DFT results

triclinic NbNiBiO$_5$ (space group P-1, #2) / r²SCAN+U / magnitude of e²qQ/h at the Ni site: 5.68 MHz / position of the highest-frequency peak in the nickel NQR spectrum: 2.91 MHz / EFG V$_{zz}$ (Nb): -5.03 ×10²¹ V/m² / Nb-site field-gradient asymmetry parameter: 0.83 / magnitude of e²qQ/h at the Nb site: 38.9 MHz / position of the highest-frequency peak in the niobium NQR spectrum: 6.11 MHz
Ba3ThTe7 (space group Imm2) / r²SCAN+rVV10 / Ba 5p orbital occupancy per atom: 6.0 / centroid of the occupied Ba 5p PDOS (E$_{VBM}$ = 0): -12.99 eV / Th 6d orbital occupancy per atom: 2.5 / Th 5f orbital occupancy per atom: 0.6 / centroid of the occupied Th 5f PDOS (E$_{VBM}$ = 0): -1.02 eV / Te 5s orbital occupancy per atom: 1.8
cubic PtSe$_2$O$_6$ (space group Pa-3, #205) / DFT-r2SCAN / mean Bader charge on platinum atoms: 1.74 e / mean Bader charge on selenium atoms: 2.07 e / mean Bader charge on oxygen atoms: -0.98 e
Sc3RuGa3Ge2 (space group P-62m) / DFT-r2SCAN / ε″ (interband, 3 eV): 23 / ε″ (interband, 5 eV): 10